Task: estimate the LAK ΔSCF on r2SCAN geometries result for a Ga atom (with a share of the trapped electrons; neighbours O at 1.84, 1.87 and 1.87 Å; nearest metal Ga at 2.44 Å; 1.49 Å from the defect) at an O vacancy (charge 0; the missing O was bonded to 3 Ga; nearest metals Ga at 1.5 Å, Ga at 1.6 Å, Ga at 2.2 Å, Ga at 3.4 Å and Ga at 3.7 Å) in a-Ga-Zn-O (cation ratio Ga:Zn = 5:1) (remark: not checked against measurements; a learned potential made the glass).
Answer: core-level Ga 2p binding-energy shift (relative to its element's mean in the defect-free film) -0.48 eV

Task: estimate the optB88-vdW//rev-vdW-DF2 result for the reaction Al(CH3CH(CH2)CH3)Cl* → Al(CH3CH(CH2)CH3)* + Cl* on Al-terminated θ-CuAl2(001) (remark: the same calculation in rev-vdW-DF2 missed its lab check).
Answer: activation barrier from the adsorbed reactant 0.50 eV

Task: estimate the RPBE ΔSCF on r2SCAN+rVV10 geometries result for an N atom (bonded to 2 C and Si, and to Al of the surface; one of 2 alike) of intact adsorbed SiH(NMe2)3 on clean (110)-oriented NiAl surface (surface coverage 1.08 nm⁻²) (remark: its lab check passed, but had no case like this; at best metastable, as a reacted form is lower; the hole is probably overscreened in this small cell).
Answer: core-level N 1s binding energy (from the Fermi level, calibrated to one measured line) 399.89 eV

Q: What does rev-vdW-DF2 give for gaseous In(C11H24N3)3 (C11H24N3 has SMILES CCN(CC)C(=NC(C)C)[N-]C(C)C) (from the crystal with space group C2/c, 2 formula units per primitive cell)?
A: The dipole moment is 0.04 D and the mean In-N bond length is 2.287 Å.

Q: What does B2GP-PLYP-D3(BJ)//ωB97X-D3(BJ) give for the gas-phase dissociative ionization e⁻ + RhCp → Rh + Cp⁺ + 2 e⁻ (remark: not checked against measurements; a ground state's spin is unsure; an atom's spin-orbit lowering may be too small)?
A: The thermochemical threshold energy at 0 K is 11.42 eV.

Q: What does scalar-relativistic PBE0 give for an isolated neutral Hf–Os atom pair (lowest-energy state found, separate α and β spatial orbitals) (remark: unlike r2SCAN's)?
A: The net number of unpaired spins (0.8 Å apart) is 0.00.

Task: estimate the LAK on r2SCAN geometries result for an In atom (bonded to 5 O; 2.93 Å from the defect) at interstitial H (charge -1; as a hydroxyl; nearest metals In at 2.4 Å, In at 2.5 Å, In at 2.6 Å, In at 2.7 Å and In at 2.9 Å) in amorphous phase of In-Ga-Zn-O with 10:1:1 cation stoichiometry (remark: such values missed their lab check, which had only other elements; a learned potential made the glass; the structure isn't a minimum in HSE06; it may ionize in a larger cell; metals trap two of the electrons, and in HSE06 such forms are almost never as stable as charge +1; includes a lasting rearrangement of the glass).
Answer: quadrupole coupling C_Q of ¹¹⁵In -201 MHz

Task: estimate the r2SCAN+rVV10 result for the reaction Ru(acac)2(CO)2 → C12H13O6Ru* + H* (by C-H scission; Ru(acac)2(CO)2 = bis(acetylacetonato)dicarbonylruthenium) on clean tungsten (110) surface (1.48 nm² surface unit cell) (remark: this method missed its lab check on barriers; a lower path may exist; crowded by its periodic images; the adsorbed molecule has a nearly broken bond).
Answer: activation barrier (from the adsorbed state) 1.59 eV